rev-vdW-DF2 with spin-orbit coupling predicts that AbA BcB-stacked Janus bilayer WSSe (S-W-Se/Se-W-S) (at +4% biaxial strain, sites lettered from the bottom, anions in capitals) (remark: not checked against measurements) has a K-point splitting of the top two valence bands of 68 meV and an average electrostatic potential at the top-layer atoms relative to the bottom-layer atoms of -53.6 mV.